We ran DFT-HSE06 on ordered KTa0.5Nb0.5O3 [Imm2, orthorhombic] and found that its electron band mass is 0.47 m₀.